pyrite-type ZnSe2 (No. 205), -1% uniaxial strain along [110]
functional: DFT-PBEsol
remark: doubtful: the k-points may have missed a band edge, or a crossing of bands
electron effective mass: 0.39 electron masses

Cd2ZnS2Se (No. 44)
functional: DFT-PBEsol
electron effective mass: 0.10 electron masses

Ga7AlP3As5 (No. 8)
functional: DFT-PBEsol
electron effective mass: 0.08 electron masses

Zn5S2SeTe2 (No. 119)
functional: DFT-PBE
electron effective mass: 0.10 electron masses